First-principles data

formula & case & theory & shortest distance from the molecule's Cl to the surface's Ru [Å] & shortest distance from the molecule's Mo to the surface's Ru [Å] & height of the precursor's Mo above the undisturbed layer's top heavy atom [Å] & net Bader charge of the adsorbed molecule [e] \\
\hline
clean ruthenium (0001) surface & MoCl5 adsorbed on a full inhibitor layer of aniline (bound by aniline → C6H6N* + ½ H2; 1.9 per nm²), less one molecule per cell,, 1.57 nm² cell & r2SCAN+rVV10 & 2.40 & 2.49 & 0.0 & -1.26 \\